DFT results

## KBr3 (Pnnm)
r2SCAN+rVV10 results
crystal density: 3.19 g/cm^3
energy of cohesion: 2.34 eV/atom

## ScGaCl4 (P2/c)
r2SCAN+D4 results
crystal density: 2.64 g/cm^3
signed distance to the hull of all other phases (positive above): 80 meV/atom

## Cs2Te (Fm-3m)
r2SCAN+rVV10 results
crystal density: 3.76 g/cm^3
energy of cohesion: 2.59 eV/atom
experiment: Cs2Te (Pnma): density = 4.3 g/cm³ (pycnometric)

## Sc2SeI2 (P-3m1)
DFT-r2SCAN results
crystal density: 4.87 g/cm^3
signed distance to the hull of all other phases (positive above): -32 meV/atom
energy of cohesion: 4.18 eV/atom
DOS at the Fermi level: 0.39 per eV per atom

## In2SiF6 (C2/m)
r2SCAN+rVV10 results
crystal density: 4.58 g/cm^3
signed distance to the hull of all other phases (positive above): 8 meV/atom
energy of cohesion: 4.49 eV/atom

## SrNiO2 (Cmcm)
DFT-r2SCAN results
crystal density: 5.35 g/cm^3
signed distance to the hull of all other phases (positive above): 13 meV/atom
energy of cohesion: 5.11 eV/atom

## KRa3F6 (R-3m)
rev-vdW-DF2 results
crystal density: 5.40 g/cm^3
signed distance to the hull of all other phases (positive above): 40 meV/atom
DOS at the Fermi level: 0.09 per eV per atom

## NaBP2O7 (Cmce)
r2SCAN+rVV10 results
crystal density: 2.23 g/cm^3
energy of cohesion: 5.57 eV/atom

## Sb2Po2Te (P-3m1)
r2SCAN+rVV10 results
crystal density: 7.60 g/cm^3
energy of cohesion: 2.67 eV/atom
DOS at the Fermi level: 0.004 per eV per atom

## Ba2Bi2Te (Immm)
r2SCAN+rVV10 results
crystal density: 6.88 g/cm^3
energy of cohesion: 3.50 eV/atom
DOS at the Fermi level: 0.267 per eV per atom

## Ti3InH3 (Pm-3n)
DFT-r2SCAN results
crystal density: 5.54 g/cm^3
signed distance to the hull of all other phases (positive above): -17 meV/atom
energy of cohesion: 3.80 eV/atom
DOS at the Fermi level: 0.42 per eV per atom

## SrInON (R3m)
DFT-r2SCAN results
crystal density: 6.50 g/cm^3
energy of cohesion: 4.28 eV/atom